RPBE//rev-vdW-DF2 predicts that the reaction Ru(hfac)(CO)2* → Ru(hfac)(CO)* + CO* on Ru(0001) (hfac: hexafluoroacetylacetonate) (remark: this method puts whole depositions too far uphill) has a reaction energy for separately adsorbed reactants and products of -0.24 eV.
RPBE//rev-vdW-DF2 gives MoF<sub>2</sub>(ads) → MoF(ads) + F(ads) on the Mo(110) surface (remark: this method puts whole depositions too far uphill) a reaction energy for separately adsorbed reactants and products of 0.15 eV.
HSE06-D3(BJ)//r2SCAN+rVV10 gives the reaction [C4H10O3P]* + Ru(chd)(CO)3 → [C4H10O3P]Ru(chd)(CO)2* + CO (Ru(chd)(CO)3 = tricarbonyl(1,3-cyclohexadiene)ruthenium) at a full inhibitor layer of butylphosphonic acid (bound by BuPO3H2 + OH* → PC4H10O3* + H2O; 3.4 per nm²) on amorphous SiO<sub>2</sub> surface with an OH density of 4.1 nm⁻² (1.45 nm² cell) (remark: not checked against measurements; one patch of a glass that a learned potential made; the slab has a lower form) a ΔE<sub>rxn</sub> (separated reactants → adsorbed products) of 0.77 eV and a ΔE<sub>rxn</sub> (separated reactants → separated products) of 0.97 eV.
RPBE//r2SCAN+rVV10 predicts that the etch step *Hf + *OH + HF(g) + HF(g) → *Hf-F + HF(g) + H2O(g) (HF turning OH into H2O, with a second HF as the proton's relay) on hydroxylated monoclinic HfO<sub>2</sub>(-111) with 2.3 terminal OH, 2.3 bridging OH and 2.3 H<sub>2</sub>O per nm² (1.31 nm² cell) (remark: not checked against measurements; the product is barely a minimum) has a reaction energy from the separated reactants to the adsorbed products, before desorption of -1.49 eV.